| formula | case | method | remark | result |
|---|---|---|---|---|
| H-terminated Si(001)-(2×1) with rebonded SB steps | reaction SiCl4(g) + H* → SiCl3* + HCl(g) (exchange with a surface group; the two bonds swap partners) at a surface Si atom that is rebonded to a step, A = 4.73 nm² per surface cell | RPBE//r²SCAN+rVV10 | not checked against measurements; a lower path may exist | E_a (relative to the adsorbed state) 2.28 eV; transition-state energy relative to the separated reactants 2.54 eV; backward barrier from the adsorbed products 1.59 eV; max(E_j − E_i) over all states i and later states j of the reaction path, including the desorbed state 2.54 eV |
| hydroxylated α-cristobalite SiO2(101) with 4.9 single silanols per nm² | reaction O-AlMe2* + H2O + H2O → O-AlMe(OH)* + CH4 + H2O (co-reactant's ligand exchange; following O-H* + AlMe3 → O-AlMe2* + CH4; the grafted Al is bonded to one O and one OH of the surface), A = 1.63 nm² per surface cell | HSE06-D3(BJ)//r²SCAN+rVV10 | r2SCAN+rVV10 missed its lab check on barriers; other bonds change too | E_a (relative to the adsorbed state) 0.61 eV |
| bare Ru(0001) slab | reaction HfCp(NMe2)3 → C11H22HfN3* + H* (by C-H scission; HfCp(NMe2)3 = (cyclopentadienyl)tris(dimethylamido)hafnium), A = 1.01 nm² per cell | r²SCAN+rVV10 | this method missed its lab check on barriers; crowded by its periodic images | activation energy E_a referenced to the adsorbed state 0.40 eV; transition-state energy relative to the separated reactants -3.05 eV |
| clean Si(001)-2×1 | reaction SiH3CH3(g) → SiH2CH3* + H* (dissociative adsorption; SiH2CH3 goes to the As atom and H to the Si atom) at the two atoms of one dimer (bare Si and bare As), 2.36 nm² cell | r²SCAN+rVV10 | this method missed its lab check on barriers | E_a (relative to the adsorbed state) 0.66 eV; transition-state energy relative to the separated reactants 0.12 eV; reverse activation energy 1.51 eV |
| amorphous HfO2 surface with an OH density of 6.7 nm⁻² | reaction C4H10N* + H2O → BuNH2 + OH* at a full inhibitor layer of butylamine (bound by BuNH2 + OH* → C4H10N* + H2O; 4.2 per nm²), A = 1.19 nm² per cell | HSE06-D3(BJ)//r²SCAN+rVV10 | r2SCAN+rVV10 missed its lab check on layers' densities and losses; a higher saddle may lie on the way; a lower path may exist; an unconfirmed saddle; one patch of a glass that a learned potential made | activation energy E_a referenced to the adsorbed state 1.00 eV; transition-state energy relative to the separated reactants 0.21 eV |
| AlN(0001), with NH2 on three in four of the top Al atoms and NH3 on the rest | reaction N-H* + Ru(chd)(CO)3 → N-Ru(CO)3(chd·H)* (with further changes of bonds; Ru(chd)(CO)3 = tricarbonyl(1,3-cyclohexadiene)ruthenium), 1.00 nm² cell | optB88-vdW//r²SCAN+rVV10 | r2SCAN+rVV10 missed its lab check on barriers; the polar slab has an unscreened field | activation energy E_a referenced to the adsorbed state 2.57 eV; transition-state energy relative to the separated reactants 1.85 eV |
| hydroxylated α-Al2O3(0001), with 15.3 bridging OH per nm² | reaction O-H* + Hf(NEtMe)4 → O-Hf(NEtMe)3* + HNEtMe (first ligand exchange), 1.37 nm² cell | r²SCAN+rVV10 | this method missed its lab check on barriers | E_a (relative to the adsorbed state) 0.48 eV; transition-state energy relative to the separated reactants -0.82 eV; backward barrier from the adsorbed products 0.00 eV |
| otherwise clean silicon(001)-2×1 with one antimony atom in the nearest like top site not bonded to the site | reaction H* + H* → H2(g) (recombinative desorption) at the two atoms of one dimer (Si-H and Si-H), A = 2.36 nm² per surface cell | RPBE//r²SCAN+rVV10 | r2SCAN+rVV10 missed its lab check on barriers | E_a 2.43 eV; backward barrier from the adsorbed products 0.68 eV |
| otherwise adsorbate-free Si(001)-(2×1) | reaction SiH2* → SiH* + H* (decomposition of an adsorbed fragment; the group's H moves to a surface Si atom that is bonded to its site) bridging neighbouring atoms of two dimers in one row (Ge and Ge), A = 2.36 nm² per surface cell | RPBE//r²SCAN+rVV10 | r2SCAN+rVV10 missed its lab check on barriers; a state with two lone dangling bonds may have a lower, spin-polarized form | E_a 0.79 eV; reverse activation energy 0.82 eV |
| amorphous Si3N4 with surface densities of 4.3 NH2 and 4.3 NH per nm² | reaction [C2H3O2]* + Hf(NEtMe)4 → NEtMe* + [C2H3O2]Hf(NEtMe)3 (Hf(NEtMe)4 = tetrakis(ethylmethylamido)hafnium) at a full inhibitor layer of acetic acid (bound by AcOH + NH2* → C2H3O2* + NH3; 4.3 per nm²), less one molecule per cell,, A = 1.16 nm² per cell | r²SCAN+rVV10 | not checked against measurements; crowded by its periodic images; from a constrained structure, not a true saddle; its edge-sharing tetrahedra may be unusually reactive; one patch of a glass that a learned potential made; the slab has a lower form | activation energy E_a referenced to the adsorbed state 2.15 eV |
| hydroxylated monoclinic ZrO2(-111), with 4.5 bridging OH per nm², carrying the product of O-H* + MoO2Cl2 → O-MoO2Cl* + HCl | reaction MoO2Cl* + H2 → MoHO2* + HCl, A = 1.33 nm² per cell | r²SCAN+rVV10 | not checked against measurements; the precursor's own reaction is doubtful | activation energy E_a referenced to the adsorbed state 1.76 eV; transition-state energy relative to the separated reactants 1.56 eV; energy of the adsorbed products relative to the separated reactants 1.42 eV; ΔE, separated reactants → separated products 1.67 eV; reaction energy for desorption of the gaseous product 0.25 eV |
| bare Pt(111) | reaction Hacac → acac* + H* (by O-H scission; Hacac = acetylacetone (enol)), 1.07 nm² cell | r²SCAN+rVV10 | this method missed its lab check on barriers; its electronic state is in doubt | activation energy E_a referenced to the adsorbed state 0.74 eV; transition-state energy relative to the separated reactants -0.78 eV |
| clean TiN(100) surface | reaction [C2H3O2]* + MoF6 → F* + [C2H3O2]MoF5* at a full inhibitor layer of acetic acid (bound by AcOH → C2H3O2* + ½ H2; 5.6 per nm²), A = 1.78 nm² per cell | optB88-vdW//r²SCAN+rVV10 | not checked against measurements; from a constrained structure, not a true saddle; its electronic state is in doubt; the adsorbed precursor is ionized, so this holds only at about one per cell | activation energy E_a referenced to the adsorbed state 0.83 eV |
| 2×1-reconstructed Ge(001), otherwise H-terminated | reaction Cl* + H* → HCl(g) (recombinative desorption; both atoms leave one Ge atom) with both atoms from the first of two neighbouring top atoms that aren't dimerised (GeH-Cl and GeH-H), A = 2.56 nm² per surface cell | ωB97M-V//r²SCAN+rVV10 | r2SCAN+rVV10 missed its lab check on barriers | E_a 2.22 eV; backward barrier from the adsorbed products 0.74 eV |
| uncovered Rh(111) surface | reaction SiH2Cl* → SiH2* + Cl* (further dissociation; following SiH2Cl2 → SiH2Cl* + Cl*; the grafted Si is bonded to three Rh of the surface), A = 0.99 nm² per surface cell | r²SCAN+rVV10 | not checked against measurements; r2SCAN+rVV10's magnetism here may be an artefact | activation energy from the start of the reaction path 0.08 eV; reverse activation energy 0.61 eV |
| bare W(110) slab | reaction PhSH → S* + C6H5* + H* (in which further bonds part too; PhSH = benzenethiol), A = 1.13 nm² per cell | RPBE//r²SCAN+rVV10 | r2SCAN+rVV10 missed its lab check on barriers; a lower path may exist | activation energy E_a referenced to the adsorbed state 0.37 eV; transition-state energy relative to the separated reactants -0.98 eV |
| bare Cu(111) slab | reaction MeSH → CH3S* + H* (by C-H scission; MeSH = methanethiol), A = 0.88 nm² per cell | optB88-vdW//r²SCAN+rVV10 | r2SCAN+rVV10 missed its lab check on barriers | activation energy E_a referenced to the adsorbed state 1.59 eV; transition-state energy relative to the separated reactants 0.88 eV |